Calculated properties

Q: What does r2SCAN meta-GGA give for N substituting for O complexed with a Ga-site vacancy in β-Ga2O3 (on the Ga site with 4 O neighbours at a mean 1.84 Å and the O site with 3 Ga neighbours at a mean 1.87 Å, net spin 1 μB at charge -1 and 0 μB at charge -2, in a metastable form at charge -2) (remark: one charge is never the lowest (negative U); this method missed its lab check)?
A: The (2−/1−) double acceptor level above the valence band is 2.96 eV and the (2−/1−) double acceptor level below the conduction band is 0.06 eV.

Q: What does HSE06 hybrid DFT give for Mg substituting for Al complexed with Zn substituting for Al in wurtzite AlN (space group P63mc) (in its lowest form at each charge) (remark: not checked against measurements)?
A: The (1−/0) acceptor level above the valence band is 0.60 eV, the shift per unit pressure of the (0/-1) defect level measured from the valence band edge, ET − EV is -2 meV/GPa and the pressure coefficient of EC − ε(0/-1) is 45 meV/GPa.

Task: estimate the HSE06 hybrid DFT result for substitutional Bi complexed with a Si vacancy in Si-I (in its lowest form at each charge) (remark: the spin is unsure).
Answer: (1−/0) acceptor level above the valence band 0.75 eV, shift per unit pressure of the (0/-1) defect level measured from the valence band edge, ET − EV -23 meV/GPa and pressure coefficient of EC − ε(0/-1) 5 meV/GPa

Task: estimate the r2SCAN meta-GGA result for an extra Ir atom in organosilicate glass (SiCOH) with CH2 as a quarter of its bridges (mean over cells' lowest sites) (remark: not checked against measurements; the glass is a bond-switching model).
Answer: (0/1+) donor level above the valence band 2.11 eV and (1−/0) acceptor level above the valence band 3.22 eV

Task: estimate the DD-RSH-CAM result for Er substituting for Si in hafnon (HfSiO4) (remark: the carriers may be the host's own; a charge may not be stable; this method missed its lab check; 4f levels left out).
Answer: (2+/3+) triple donor level above the valence band 1.26 eV and (2+/3+) triple donor level below the conduction band 7.63 eV

Task: estimate the r2SCAN meta-GGA result for a N interstitial in ordered Hf0.5Zr0.5O2 (space group Pc) (net spin 0 μB at charge +5 and 1 μB at charge +4, in a metastable form at charge +4) (remark: one charge is never the lowest (negative U); an unsure charge correction; one charge would lose its carrier to a band; a lower structure may be missing; this method missed its lab check).
Answer: (4+/5+) transition level above the valence band 0.00 eV and (4+/5+) transition level below the conduction band 4.47 eV

Task: estimate the G0W0 from r2SCAN + r2SCAN relaxation energies result for vanadium substituting for Nb in ζ-Nb2O5 (remark: less sure for a partly filled d or f shell; the host's gap is unsure; not converged with the cell's size; not checked against measurements).
Answer: (1−/0) acceptor level above the valence band 2.79 eV

Q: What does DD-r2SCAN give for Ta substituting for Hf complexed with a H interstitial in ferroelectric orthorhombic HfO2 (in its lowest form at each charge) (remark: the pair may not be bound; not checked against measurements)?
A: The (0/2+) transition level above the valence band is 4.17 eV, the shift per unit pressure of the (+2/0) defect level measured from the valence band edge, ET − EV is 2 meV/GPa and the pressure coefficient of EC − ε(+2/0) is 10 meV/GPa.

Q: What does r2SCAN+rVV10 with HSE06 band edges + a hydrogenic model with r2SCAN's band mass give for a Li interstitial in ordered GeSe0.75S0.25 (space group P-1) (an ordered alloy) (remark: a lower state may be missing)?
A: The (0/1+) donor level above the valence band is 1.44 eV and the (0/1+) donor level below the conduction band is 0.01 eV.

Task: estimate the HSE06 hybrid DFT result for Cl substituting for O complexed with Y substituting for Al in corundum (Al2O3) (in its lowest form at each charge) (remark: not checked against measurements).
Answer: (1+/2+) double donor level above the valence band 0.29 eV, shift per unit pressure of the (+2/+1) defect level measured from the valence band edge, ET − EV -11 meV/GPa and pressure coefficient of EC − ε(+2/+1) 62 meV/GPa

Task: estimate the HISS result for Hg substituting for Mg in MgO (space group Fm-3m) (net spin 0 μB at charge 0 and 1 μB at charge -1) (remark: this method missed its lab check).
Answer: (1−/0) acceptor level above the valence band 6.50 eV and (1−/0) acceptor level below the conduction band 1.31 eV

Q: What does G0W0 from r2SCAN + r2SCAN relaxation energies give for interstitial Ag in zinc-blende ZnS (space group F-43m) (remark: a lower state may be missing; less sure for a partly filled d or f shell; the host's gap may be too narrow; not converged with the cell's size; not checked against measurements)?
A: The (1−/1+) transition level above the valence band is 3.46 eV.

Task: estimate the DD-RSH-CAM result for Li on B's site in BN (space group F-43m).
Answer: (0/1+) donor level above the valence band 0.91 eV, (0/1+) donor level below the conduction band 5.63 eV, (1−/0) acceptor level above the valence band 1.44 eV, (1−/0) acceptor level below the conduction band 5.10 eV, (2−/1−) double acceptor level above the valence band 2.17 eV and (2−/1−) double acceptor level below the conduction band 4.37 eV

Task: estimate the DD-RSH-CAM result for an Au interstitial in YAG (Al5Y3O12) (remark: a lower state may be missing; spin-orbit coupling matters here, and is left out; less sure for a partly filled d or f shell; an unsure finite-size correction; the carriers may be the host's own; a charge may not be stable; the host's gap may be too wide; this method missed its lab check).
Answer: (4+/5+) transition level above the valence band 0.60 eV and (4+/5+) transition level below the conduction band 7.48 eV

Q: What does G0W0 from r2SCAN + r2SCAN relaxation energies give for an Au interstitial in alpha-AlF3 (space group R-3c) (remark: a lower state may be missing; spin-orbit coupling matters here, and is left out; less sure for a partly filled d or f shell; a charge may not be stable; the host's gap may be too narrow; the guest may have taken a host atom's site; not converged with the cell's size; not checked against measurements)?
A: The (1−/0) acceptor level above the valence band is 9.02 eV.

Task: estimate the DD-PBE0 on r2SCAN geometries result for an extra Sn atom in silicon-rich hydrogenated amorphous silicon nitride (SiN:H) with 13% H (mean over cells' lowest sites) (remark: not checked against measurements; the glass is a bond-switching model).
Answer: (0/2+) transition level above the valence band 1.33 eV